DFT results

When the band of the Mo-O stretch of O bonded to Mo and Si (mixed with the Si-O stretch of O bonded to Mo and Si; motion of the slab's own bonds; one mode per cell) at the reacting site after the step O-H* + MoO2Cl2 → O-MoO2Cl* + HCl on OH/H-terminated Si(100)-(2×1) (one of each per dimer, all OH on the same side of the dimer row) (1.2 nm² cell) is calculated with rev-vdW-DF2 (remark: the product may have lower forms), the average bond length for the stretching mode is 1.860 Å.

When the band of the Si-O stretch of OH bonded to Si (mixed with the bend of OH bonded to Si; motion of the slab's own bonds; one mode per cell) at the reacting site before the step O-H* + O-Hf(NEtMe)3* → (O)2Hf(NEtMe)2* + HNEtMe (earlier: Hf(NEtMe)4 binds at O-H and loses NEtMe as HNEtMe) on amorphous SiO2 with 4.1 OH per nm² (1.5 nm² cell) is calculated with rev-vdW-DF2 (remark: one small patch, and a learned potential made the glass), the average bond length for the stretching mode is 1.612 Å.